First-principles data

formula	case	functional	remark	result
amorphous InGaZnO4 (cooled at 270 K/ps)	O atom (bonded to 1 In, 1 Ga and 1 Zn; 3.77 Å from the defect) at an O vacancy holding one H (charge -1; as H on metal; the missing O was bonded to 2 In and 1 Zn; nearest metals In at 1.9 Å, In at 2.0 Å, In at 2.6 Å, Ga at 3.2 Å and Ga at 3.3 Å)	r2SCAN	not checked against measurements; a learned potential made the glass; metals trap two of the electrons, and in HSE06 such forms are almost never as stable as charge +1; includes a lasting rearrangement of the glass; without the cell's charged background, about 0.2 eV higher per unit of positive charge; with the core hole its sign may differ	initial-state O 1s core-level binding energy shift relative to the O average in the defect-free film -0.16 eV; initial-state contribution to the O 1s binding energy shift, referenced to the same atom with no defect present 0.22 eV
low-cristobalite SiO₂(101) carrying 4.9 single silanol (≡Si–OH) sites per nm²	etch step (*O)2SiF2 + SF4(g) → (*O)SiF3 + *OSF3 (SF4 breaking the Si-O back bond; once the site has reacted with 1 HF), cell area 1.63 nm²	RPBE//r2SCAN+rVV10	r2SCAN+rVV10 missed its lab check on barriers	Ea (from the adsorbed state) 1.72 eV; relative TS energy (separated reactants = 0) 1.81 eV; activation energy of the reverse reaction 0.36 eV; overall energy barrier (largest rise from any state to a later one) 1.81 eV
Si	Mn in an interstitial position (Mnᵢ), charge +1, spin 2, about C3v symmetry, nucleus: Mn with 10 Si at 2.40 to 2.78 Å, part of the defect and with the most spin	HSE06	not checked against measurements	e²Qq/h (⁵⁵Mn) -46.3 MHz; nuclear quadrupole coupling asymmetry η 0.00
HfCl4 adsorbed on fluorinated monoclinic HfO2(001), with 7.6 bridging F per nm²	coverage 0.95 per nm², intact	RPA@PBEsol//r2SCAN+rVV10	not checked against measurements; one of several forms of this termination; the surface is metastable, as it has a lower form	adsorption energy E_ads (negative = exothermic) -2.36 eV